Simulation summary

| Compound | Case | Functional | Remark | Transition-state energy (relative to the separated reactants) [eV] | Reverse barrier (from the adsorbed products) [eV] |
|---|---|---|---|---|---|
| NH$_{2}$-functionalized Si(100)-(2×1) with one NH$_{2}$/H pair on each dimer, identically oriented throughout the row | reaction N-H* + Si2Cl6 → N-Si(SiCl3)Cl2* + HCl (first ligand exchange; SiCl3 = trichlorosilyl), 1.18 nm² supercell | r2SCAN+rVV10 | this method missed its lab check on barriers | -0.33 | 0.70 |